Calculated properties

We ran r2SCAN+U on KBaFe2O6 (potassium barium iron oxide) (R-3m) and found that its magnetic moment per atom is 0.40 Bohr magnetons per atom.
When the (210) facet of testibiopalladite (PdSbTe) is calculated with r²SCAN, the surface formation energy is 0.60 J m-2.